First-principles data

| formula | symmetry | functional | volumetric mass density [g/cc] | E_hull (compound itself excluded from the hull) [meV per atom] | cohesive energy [eV per atom] | electronic density of states at the Fermi level N(E_F) [per eV per atom] |
|---|---|---|---|---|---|---|
| CoFeSi | P-3m1, no. 164 | r2SCAN meta-GGA | 7.41 | 38 | 5.04 | 0.21 |
| Cu3Ir | Pnma, no. 62 | r2SCAN meta-GGA | 12.89 | 29 | 4.66 | 0.41 |